First-principles data

Task: estimate the DFT-r2SCAN result for L12 Mn$_{3}$Ge.
Answer: electronic density of states at the Fermi level N(E$_{F}$) 0.54 per eV per atom